Calculated properties

## CaMgSi (calcium magnesium silicide) (P4/nmm)
DFT-r2SCAN results
electron effective mass for density of states calculations: 0.43 m0
effective DOS N_c (T = 300 K): 7.1e+18 per cm³
ΔE to next CB: 0.14 eV
valence-band hole effective mass: 0.35 m0
density of states effective mass of holes: 1.9 m0
N_V (300 K): 6.7e+19 per cm³

## B1 H3 Se1 (Pmc2₁)
r2SCAN+rVV10 results
electron effective mass for density of states calculations: 1.2 m0
effective DOS N_c (T = 300 K): 3.4e+19 per cm³
ΔE to next CB: 0.13 eV
valence-band hole effective mass: 1.7 m0
density of states effective mass of holes: 3.7 m0
N_V (300 K): 1.8e+20 per cm³

## RuOsTe₄ (ruthenium osmium telluride) (P2/m)
DFT-r2SCAN results
electron effective mass for density of states calculations: 1.5 m0
effective DOS N_c (T = 300 K): 4.5e+19 per cm³
ΔE to next CB: 0.15 eV
valence-band hole effective mass: 0.47 m0
density of states effective mass of holes: 0.74 m0
N_V (300 K): 1.6e+19 per cm³

## La₂ScInO₆ (lanthanum scandium indium oxide) (P2₁/c)
DFT-r2SCAN results
electron effective mass for density of states calculations: 2.4 m0
effective DOS N_c (T = 300 K): 9.2e+19 per cm³
ΔE to next CB: 0.03 eV
valence-band hole effective mass: 1.4 m0
density of states effective mass of holes: 1.3 m0
N_V (300 K): 3.8e+19 per cm³